{"formula": "substitutional Sr on the Ba site at the 180° domain wall lying in the (100) plane of tetragonal BaTiO3", "case": "a and b constrained to SrTiO3 substrate values, total defect charge q = 0, defect at x, y, z = (0, 0, 0) in the non-polar parent phase cell, one per 65 Å² of wall area, no bowing or kinks during wall motion", "xc": "r2SCAN+rVV10", "remark": "not checked against measurements", "energy barrier for the DW to step through the point defect, easy direction of motion [eV]": 0.281, "activation energy for the domain wall to step through the defect (harder direction) [eV]": 0.314, "overall DW propagation barrier across the defect site (easier direction) [eV]": 0.315, "overall barrier to wall passage through the defect, higher-barrier direction [eV]": 0.315, "barrier to domain-wall motion in the defect-free reference, same wall area [eV]": 0.296}
{"formula": "180° domain wall on (010) in ferroelectric orthorhombic Pca2_1 Hf0.5Zr0.5O2 with Be substituted for Hf at the wall", "case": "opposite sign of tetragonal distortion in the two domains, no polar-layer offset, local Pbca structure, cations layered along [001], defect of charge -2 at fractional coordinates (0, 0, 0) of the paraelectric parent, wall area 53 Å² per defect, oxygen crosses the cation plane as the wall moves", "xc": "PBEsol on r2SCAN+rVV10 geometries", "remark": "not checked against measurements; uncorrected for its images' field, which can attract the wall", "energy barrier for the DW to step through the point defect, easy direction of motion [eV]": 0.820, "activation energy for the domain wall to step through the defect (harder direction) [eV]": 0.868, "overall DW propagation barrier across the defect site (easier direction) [eV]": 0.871, "overall barrier to wall passage through the defect, higher-barrier direction [eV]": 0.874}
{"formula": "180° domain wall on (100) in ferroelectric orthorhombic Pca2_1 HfO2 with Sc substituted for Hf at the wall", "case": "with the tetragonal pattern reversed and the polar layers in register, charge -1, defect at (0, 0, 0) of the non-polar parent's cell, one defect per 51 Å² of wall, wall moving with oxygen crossing the cation plane", "xc": "LDA on r2SCAN+rVV10 geometries", "remark": "not checked against measurements; uncorrected for its images' field, which can attract the wall", "energy barrier for the DW to step through the point defect, easy direction of motion [eV]": 0.065, "activation energy for the domain wall to step through the defect (harder direction) [eV]": 0.222, "overall DW propagation barrier across the defect site (easier direction) [eV]": 0.232, "overall barrier to wall passage through the defect, higher-barrier direction [eV]": 0.235}
{"formula": "substitutional W on the Ti site at the 180° domain wall lying in the (100) plane of tetragonal BaTiO3", "case": "a and b constrained to SrTiO3 substrate values, total defect charge q = +2, defect at x, y, z = (0.5, 0.5, 0.5) in the non-polar parent phase cell, one per 65 Å² of wall area, no bowing or kinks during wall motion", "xc": "r2SCAN on r2SCAN+rVV10 geometries", "remark": "not checked against measurements; uncorrected for its images' field, which can attract the wall", "energy barrier for the DW to step through the point defect, easy direction of motion [eV]": 0.260, "activation energy for the domain wall to step through the defect (harder direction) [eV]": 0.260, "overall DW propagation barrier across the defect site (easier direction) [eV]": 0.314, "overall barrier to wall passage through the defect, higher-barrier direction [eV]": 0.314}
{"formula": "Zr in place of Hf at the 180° domain wall on (100) in polar orthorhombic (Pca21) HfO2", "case": "with the tetragonal pattern reversed and the polar layers in register, charge 0, defect at (0, 0, 0) of the non-polar parent's cell, one defect per 51 Å² of wall, wall moving with oxygen crossing the cation plane", "xc": "r2SCAN on r2SCAN+rVV10 geometries", "remark": "not checked against measurements", "energy barrier for the DW to step through the point defect, easy direction of motion [eV]": 0.078, "activation energy for the domain wall to step through the defect (harder direction) [eV]": 0.103, "overall DW propagation barrier across the defect site (easier direction) [eV]": 0.126, "overall barrier to wall passage through the defect, higher-barrier direction [eV]": 0.131, "barrier to domain-wall motion in the defect-free reference, same wall area [eV]": 0.090}
{"formula": "180° domain wall on (010) in ferroelectric orthorhombic Pca2_1 HfO2 with Gd substituted for Hf at the wall", "case": "Pbca-like wall, tetragonal mode reversed, polar layers in registry, charge state -1, defect at (0, 0, 0) in the nonpolar parent cell, one defect per 53 Å² of wall, wall motion with O passing through the cation plane", "xc": "r2SCAN on r2SCAN+rVV10 geometries", "remark": "not checked against measurements; uncorrected for its images' field, which can attract the wall", "energy barrier for the DW to step through the point defect, easy direction of motion [eV]": 0.937, "activation energy for the domain wall to step through the defect (harder direction) [eV]": 0.985, "overall DW propagation barrier across the defect site (easier direction) [eV]": 0.937, "overall barrier to wall passage through the defect, higher-barrier direction [eV]": 0.990}
{"formula": "H_N at the 180° domain wall parallel to (11-20) in hexagonal wurtzite AlN", "case": "armchair IDB with a defect of charge +2 per 107 Å² of wall, coherent flat-wall migration", "xc": "HSE06 on r2SCAN+rVV10 geometries", "remark": "not checked against measurements; uncorrected for its images' field, which can attract the wall", "energy barrier for the DW to step through the point defect, easy direction of motion [eV]": 1.722, "activation energy for the domain wall to step through the defect (harder direction) [eV]": 1.722, "overall DW propagation barrier across the defect site (easier direction) [eV]": 2.395, "overall barrier to wall passage through the defect, higher-barrier direction [eV]": 2.395}
{"formula": "P in place of N at the 180° domain wall on (21-30) in wurtzite AlN", "case": "an IDB* with a kink every 2½ cells, whose step moves those kinks, charge 0, one defect per 82 Å² of wall", "xc": "LDA on r2SCAN+rVV10 geometries", "remark": "not checked against measurements", "energy barrier for the DW to step through the point defect, easy direction of motion [eV]": 0.773, "activation energy for the domain wall to step through the defect (harder direction) [eV]": 0.789, "overall DW propagation barrier across the defect site (easier direction) [eV]": 1.183, "overall barrier to wall passage through the defect, higher-barrier direction [eV]": 1.222, "barrier to domain-wall motion in the defect-free reference, same wall area [eV]": 0.976}
{"formula": "Mg_Hf + V_O complex at the (010)-plane 180° domain wall in Pca2₁ orthorhombic Hf0.5Zr0.5O2", "case": "for a complex in the 0 charge state at (0, 0, 0) and (0.25, -0.25, 0.25) of the nonpolar parent cell, one per 53 Å² of wall, 3-fold oxygen site, cation layers alternating along c, tetragonal distortion inverted, polar layers in registry, Pbca-like wall advancing as O moves through the cation plane", "xc": "PBEsol on r2SCAN+rVV10 geometries", "remark": "not checked against measurements", "energy barrier for the DW to step through the point defect, easy direction of motion [eV]": 0.873, "activation energy for the domain wall to step through the defect (harder direction) [eV]": 0.962, "overall DW propagation barrier across the defect site (easier direction) [eV]": 0.925, "overall barrier to wall passage through the defect, higher-barrier direction [eV]": 0.962, "barrier to domain-wall motion in the defect-free reference, same wall area [eV]": 0.729}
{"formula": "missing O atom at the (010) 180° domain wall of ferroelectric orthorhombic Hf0.5Zr0.5O2 (space group Pca2₁)", "case": "tetragonal distortion in antiphase across a Pbca-like boundary, polar layers not offset, cation planes alternating along the c axis, net charge +1, defect at nonpolar parent coordinates (0.25, 0.75, 0.25), O site of coordination number 3, 53 Å² of boundary per defect, boundary motion with O traversing the cation plane", "xc": "LDA on r2SCAN+rVV10 geometries", "remark": "not checked against measurements; uncorrected for its images' field, which can attract the wall", "energy barrier for the DW to step through the point defect, easy direction of motion [eV]": 0.755, "activation energy for the domain wall to step through the defect (harder direction) [eV]": 0.855, "overall DW propagation barrier across the defect site (easier direction) [eV]": 0.888, "overall barrier to wall passage through the defect, higher-barrier direction [eV]": 0.892}
{"formula": "Mg_Zn at the 180° domain wall parallel to (10-10) in hexagonal wurtzite ZnO", "case": "zigzag inversion domain boundary (IDB*), charge state q = 0, one defect per 101 Å² of wall, planar wall motion", "xc": "r2SCAN+rVV10", "remark": "not checked against measurements", "energy barrier for the DW to step through the point defect, easy direction of motion [eV]": 1.515, "activation energy for the domain wall to step through the defect (harder direction) [eV]": 1.527, "overall DW propagation barrier across the defect site (easier direction) [eV]": 1.518, "overall barrier to wall passage through the defect, higher-barrier direction [eV]": 1.527, "barrier to domain-wall motion in the defect-free reference, same wall area [eV]": 1.500}
{"formula": "Ag in place of Li at the 180° domain wall on (11-20) in R3c LiNbO3", "case": "the Y wall, charge 0, defect at (0.25, 0.25, 0.25) of the non-polar parent's rhombohedral cell, one defect per 82 Å² of wall", "xc": "HSE06 on r2SCAN+rVV10 geometries", "remark": "not checked against measurements", "energy barrier for the DW to step through the point defect, easy direction of motion [eV]": 0.059, "activation energy for the domain wall to step through the defect (harder direction) [eV]": 0.146, "overall DW propagation barrier across the defect site (easier direction) [eV]": 0.300, "overall barrier to wall passage through the defect, higher-barrier direction [eV]": 0.302, "barrier to domain-wall motion in the defect-free reference, same wall area [eV]": 0.219}
{"formula": "180° domain wall on (010) in ferroelectric orthorhombic Pca2_1 Hf0.5Zr0.5O2 with Ca substituted for Hf at the wall", "case": "opposite sign of tetragonal distortion in the two domains, no polar-layer offset, local Pbca structure, cations layered along [001], defect of charge -2 at fractional coordinates (0, 0, 0) of the paraelectric parent, wall area 53 Å² per defect, oxygen crosses the cation plane as the wall moves", "xc": "r2SCAN+rVV10", "remark": "not checked against measurements; uncorrected for its images' field, which can attract the wall", "energy barrier for the DW to step through the point defect, easy direction of motion [eV]": 0.848, "activation energy for the domain wall to step through the defect (harder direction) [eV]": 0.907, "overall DW propagation barrier across the defect site (easier direction) [eV]": 0.849, "overall barrier to wall passage through the defect, higher-barrier direction [eV]": 0.915}
{"formula": "Y_Ga at the 180° domain wall parallel to (21-30) in hexagonal wurtzite GaN", "case": "IDB* structure, kink-kink separation 2.5 cells, kink-mediated wall motion using the existing kinks, defect charge state q = 0, areal density 1/(87 Å²) on the wall", "xc": "PBEsol on r2SCAN+rVV10 geometries", "remark": "not checked against measurements", "energy barrier for the DW to step through the point defect, easy direction of motion [eV]": 0.805, "activation energy for the domain wall to step through the defect (harder direction) [eV]": 0.818, "overall DW propagation barrier across the defect site (easier direction) [eV]": 1.250, "overall barrier to wall passage through the defect, higher-barrier direction [eV]": 1.325, "barrier to domain-wall motion in the defect-free reference, same wall area [eV]": 1.095}
{"formula": "Na in place of Pb at the 180° domain wall on (100) in tetragonal PbTiO3", "case": "with a and b clamped to SrTiO3, charge -1, defect at (0, 0, 0) of the non-polar parent's cell, one defect per 65 Å² of wall, wall moving held flat", "xc": "r2SCAN on r2SCAN+rVV10 geometries", "remark": "not checked against measurements; uncorrected for its images' field, which can attract the wall", "energy barrier for the DW to step through the point defect, easy direction of motion [eV]": 0.278, "activation energy for the domain wall to step through the defect (harder direction) [eV]": 0.374, "overall DW propagation barrier across the defect site (easier direction) [eV]": 0.438, "overall barrier to wall passage through the defect, higher-barrier direction [eV]": 0.439}
{"formula": "Si_Al at the 180° domain wall parallel to (10-10) in hexagonal wurtzite AlN", "case": "zigzag IDB* kept flat while moving past a defect of charge +1, one per 94 Å² of wall, crystal biaxially strained by +4% in the basal plane", "xc": "r2SCAN+rVV10", "remark": "not checked against measurements; uncorrected for its images' field, which can attract the wall", "energy barrier for the DW to step through the point defect, easy direction of motion [eV]": 2.501, "activation energy for the domain wall to step through the defect (harder direction) [eV]": 2.652, "overall DW propagation barrier across the defect site (easier direction) [eV]": 2.587, "overall barrier to wall passage through the defect, higher-barrier direction [eV]": 2.652}
{"formula": "Sr in place of Hf at the 180° domain wall on (100) in polar orthorhombic (Pca21) HfO2", "case": "with the tetragonal pattern reversed and the polar layers in register, charge -2, defect at (0, 0, 0) of the non-polar parent's cell, one defect per 51 Å² of wall, wall moving with oxygen crossing the cation plane", "xc": "r2SCAN on r2SCAN+rVV10 geometries", "remark": "not checked against measurements; uncorrected for its images' field, which can attract the wall", "energy barrier for the DW to step through the point defect, easy direction of motion [eV]": 0.093, "activation energy for the domain wall to step through the defect (harder direction) [eV]": 0.353, "overall DW propagation barrier across the defect site (easier direction) [eV]": 0.477, "overall barrier to wall passage through the defect, higher-barrier direction [eV]": 0.534}
{"formula": "B in place of Al at the 180° domain wall on (21-30) in wurtzite AlN", "case": "an IDB* with a kink every 2½ cells, whose step moves those kinks, at -2% biaxial strain across the polar axis, charge 0, one defect per 81 Å² of wall", "xc": "r2SCAN on r2SCAN+rVV10 geometries", "remark": "not checked against measurements", "energy barrier for the DW to step through the point defect, easy direction of motion [eV]": 0.836, "activation energy for the domain wall to step through the defect (harder direction) [eV]": 0.840, "overall DW propagation barrier across the defect site (easier direction) [eV]": 1.556, "overall barrier to wall passage through the defect, higher-barrier direction [eV]": 1.556, "barrier to domain-wall motion in the defect-free reference, same wall area [eV]": 1.248}
{"formula": "P in place of N at the 180° domain wall on (10-10) in wurtzite GaN", "case": "the zigzag inversion boundary IDB*, charge 0, one defect per 99 Å² of wall, wall moving held flat", "xc": "r2SCAN on r2SCAN+rVV10 geometries", "remark": "not checked against measurements", "energy barrier for the DW to step through the point defect, easy direction of motion [eV]": 3.516, "activation energy for the domain wall to step through the defect (harder direction) [eV]": 3.601, "overall DW propagation barrier across the defect site (easier direction) [eV]": 3.706, "overall barrier to wall passage through the defect, higher-barrier direction [eV]": 3.723, "barrier to domain-wall motion in the defect-free reference, same wall area [eV]": 3.418}
{"formula": "co-substituted Mg_Ga–O_N pair at the 180° (10-10) DW in wurtzite-phase GaN", "case": "IDB*-type inversion domain wall (zigzag), defect in the 0 charge state at (0.333, 0.667, 0) and (0.333, 0.667, -0.5) of the non-polar reference cell, areal defect density 1/99 Å⁻², flat-wall migration", "xc": "LDA on r2SCAN+rVV10 geometries", "remark": "not checked against measurements", "energy barrier for the DW to step through the point defect, easy direction of motion [eV]": 3.240, "activation energy for the domain wall to step through the defect (harder direction) [eV]": 3.262, "overall DW propagation barrier across the defect site (easier direction) [eV]": 3.528, "overall barrier to wall passage through the defect, higher-barrier direction [eV]": 3.929, "barrier to domain-wall motion in the defect-free reference, same wall area [eV]": 3.459}
{"formula": "substitutional Bi on the Ba site at the 180° domain wall lying in the (100) plane of tetragonal BaTiO3", "case": "a and b constrained to SrTiO3 substrate values, total defect charge q = +1, defect at x, y, z = (0, 0, 0) in the non-polar parent phase cell, one per 65 Å² of wall area, no bowing or kinks during wall motion", "xc": "LDA on r2SCAN+rVV10 geometries", "remark": "not checked against measurements; the defect partly reverses its neighbours; uncorrected for its images' field, which can attract the wall; may not be converged with the cell's length", "energy barrier for the DW to step through the point defect, easy direction of motion [eV]": 0.180, "activation energy for the domain wall to step through the defect (harder direction) [eV]": 0.547, "overall DW propagation barrier across the defect site (easier direction) [eV]": 0.563, "overall barrier to wall passage through the defect, higher-barrier direction [eV]": 0.564}
{"formula": "H⁺ bound to O at the 180° (010) domain wall in orthorhombic Pca2_1 HfO2", "case": "locally Pbca wall with tetragonal-mode reversal but no polar-layer shift, moving with O going through the metal plane, one q = +1 defect per 53 Å² of wall, located at (0.25, 0.75, 0.25) in the non-polar parent cell, 3-fold O site", "xc": "r2SCAN on r2SCAN+rVV10 geometries", "remark": "not checked against measurements; uncorrected for its images' field, which can attract the wall", "energy barrier for the DW to step through the point defect, easy direction of motion [eV]": 0.821, "activation energy for the domain wall to step through the defect (harder direction) [eV]": 0.867, "overall DW propagation barrier across the defect site (easier direction) [eV]": 0.964, "overall barrier to wall passage through the defect, higher-barrier direction [eV]": 0.981}
{"formula": "V substituting for Nb at a (11-20)-oriented 180° domain wall in R3c LiNbO3", "case": "Y-wall geometry, charge state 0, defect at (0.5, 0.5, 0.5) in the paraelectric parent's rhombohedral setting, one defect per 82 Å² of wall area", "xc": "PBEsol on r2SCAN+rVV10 geometries", "remark": "not checked against measurements", "energy barrier for the DW to step through the point defect, easy direction of motion [eV]": 0.269, "activation energy for the domain wall to step through the defect (harder direction) [eV]": 0.270, "overall DW propagation barrier across the defect site (easier direction) [eV]": 0.389, "overall barrier to wall passage through the defect, higher-barrier direction [eV]": 0.389, "barrier to domain-wall motion in the defect-free reference, same wall area [eV]": 0.172}
{"formula": "Ca_Li defect at the (11-20) 180° domain wall in R3c LiNbO3", "case": "Y-wall geometry, charge state +1, defect at (0.25, 0.25, 0.25) in the paraelectric parent's rhombohedral setting, one defect per 82 Å² of wall area", "xc": "PBEsol on r2SCAN+rVV10 geometries", "remark": "not checked against measurements; uncorrected for its images' field, which can attract the wall", "energy barrier for the DW to step through the point defect, easy direction of motion [eV]": 0.104, "activation energy for the domain wall to step through the defect (harder direction) [eV]": 0.141, "overall DW propagation barrier across the defect site (easier direction) [eV]": 0.199, "overall barrier to wall passage through the defect, higher-barrier direction [eV]": 0.199}
{"formula": "Ga_Al at the 180° domain wall parallel to (21-30) in hexagonal wurtzite AlN", "case": "IDB* structure, kink-kink separation 2.5 cells, kink-mediated wall motion using the existing kinks, defect charge state q = 0, areal density 1/(82 Å²) on the wall", "xc": "PBEsol on r2SCAN+rVV10 geometries", "remark": "not checked against measurements", "energy barrier for the DW to step through the point defect, easy direction of motion [eV]": 0.944, "activation energy for the domain wall to step through the defect (harder direction) [eV]": 0.945, "overall DW propagation barrier across the defect site (easier direction) [eV]": 1.040, "overall barrier to wall passage through the defect, higher-barrier direction [eV]": 1.041, "barrier to domain-wall motion in the defect-free reference, same wall area [eV]": 0.940}
{"formula": "Ca_Al at the 180° domain wall parallel to (21-30) in hexagonal wurtzite AlN", "case": "IDB* structure, kink-kink separation 2.5 cells, kink-mediated wall motion using the existing kinks, defect charge state q = -1, areal density 1/(82 Å²) on the wall", "xc": "LDA on r2SCAN+rVV10 geometries", "remark": "not checked against measurements; uncorrected for its images' field, which can attract the wall", "energy barrier for the DW to step through the point defect, easy direction of motion [eV]": 0.755, "activation energy for the domain wall to step through the defect (harder direction) [eV]": 0.789, "overall DW propagation barrier across the defect site (easier direction) [eV]": 1.233, "overall barrier to wall passage through the defect, higher-barrier direction [eV]": 1.259}
{"formula": "180° domain wall on (110) in ferroelectric orthorhombic Pca2_1 Hf0.5Zr0.5O2 with N substituted for O at the wall", "case": "with the tetragonal pattern reversed and the polar layers in register, cations ordered in planes that alternate along c, charge -1, defect at (0.25, 0.75, 0.25) of the non-polar parent's cell, 3-fold O site, one defect per 74 Å² of wall, wall moving with oxygen crossing the cation plane", "xc": "r2SCAN+rVV10", "remark": "not checked against measurements; depends on the cell's width; uncorrected for its images' field, which can attract the wall", "energy barrier for the DW to step through the point defect, easy direction of motion [eV]": 0.231, "activation energy for the domain wall to step through the defect (harder direction) [eV]": 0.329, "overall DW propagation barrier across the defect site (easier direction) [eV]": 0.357, "overall barrier to wall passage through the defect, higher-barrier direction [eV]": 0.357}
{"formula": "co-substituted Sc_Al–O_N pair at the 180° (10-10) DW in wurtzite-phase AlN", "case": "IDB*-type inversion domain wall (zigzag), defect in the +1 charge state at (0.333, 0.667, 0) and (0.333, 0.667, 0.5) of the non-polar reference cell, areal defect density 1/93 Å⁻², flat-wall migration", "xc": "PBEsol on r2SCAN+rVV10 geometries", "remark": "not checked against measurements; uncorrected for its images' field, which can attract the wall", "energy barrier for the DW to step through the point defect, easy direction of motion [eV]": 2.747, "activation energy for the domain wall to step through the defect (harder direction) [eV]": 3.218, "overall DW propagation barrier across the defect site (easier direction) [eV]": 3.113, "overall barrier to wall passage through the defect, higher-barrier direction [eV]": 3.285}
{"formula": "wurtzite GaN, 180° DW, (21-30) wall plane, V_N at the wall", "case": "IDB* structure, kink-kink separation 2.5 cells, kink-mediated wall motion using the existing kinks, defect charge state q = +3, areal density 1/(87 Å²) on the wall", "xc": "LDA on r2SCAN+rVV10 geometries", "remark": "not checked against measurements; one structure has almost no gap; uncorrected for its images' field, which can attract the wall", "energy barrier for the DW to step through the point defect, easy direction of motion [eV]": 0.428, "activation energy for the domain wall to step through the defect (harder direction) [eV]": 0.440, "overall DW propagation barrier across the defect site (easier direction) [eV]": 1.603, "overall barrier to wall passage through the defect, higher-barrier direction [eV]": 1.604}
{"formula": "O vacancy at the 180° domain wall on (100) in tetragonal BaTiO3", "case": "a and b constrained to SrTiO3 substrate values, total defect charge q = +2, defect at x, y, z = (0.5, 0, 0.5) in the non-polar parent phase cell, one per 65 Å² of wall area, no bowing or kinks during wall motion", "xc": "HSE06 on r2SCAN+rVV10 geometries", "remark": "not checked against measurements; uncorrected for its images' field, which can attract the wall; may not be converged with the cell's length", "energy barrier for the DW to step through the point defect, easy direction of motion [eV]": 0.398, "activation energy for the domain wall to step through the defect (harder direction) [eV]": 0.398, "overall DW propagation barrier across the defect site (easier direction) [eV]": 0.416, "overall barrier to wall passage through the defect, higher-barrier direction [eV]": 0.416}
{"formula": "a vacancy of O at the 180° domain wall on (100) in polar orthorhombic (Pca21) HfO2", "case": "with the tetragonal pattern reversed and the polar layers in register, charge 0, defect at (0.25, 0.25, 0.25) of the non-polar parent's cell, 4-fold O site, one defect per 51 Å² of wall, wall moving with oxygen crossing the cation plane", "xc": "r2SCAN+rVV10", "remark": "not checked against measurements", "energy barrier for the DW to step through the point defect, easy direction of motion [eV]": 0.072, "activation energy for the domain wall to step through the defect (harder direction) [eV]": 0.243, "overall DW propagation barrier across the defect site (easier direction) [eV]": 0.243, "overall barrier to wall passage through the defect, higher-barrier direction [eV]": 0.243, "barrier to domain-wall motion in the defect-free reference, same wall area [eV]": 0.097}
{"formula": "Zn in place of Al at the 180° domain wall on (21-30) in wurtzite AlN", "case": "an IDB* with a kink every 2½ cells, whose step moves those kinks, charge -1, one defect per 82 Å² of wall", "xc": "PBEsol on r2SCAN+rVV10 geometries", "remark": "not checked against measurements; uncorrected for its images' field, which can attract the wall", "energy barrier for the DW to step through the point defect, easy direction of motion [eV]": 0.855, "activation energy for the domain wall to step through the defect (harder direction) [eV]": 0.860, "overall DW propagation barrier across the defect site (easier direction) [eV]": 1.068, "overall barrier to wall passage through the defect, higher-barrier direction [eV]": 1.105}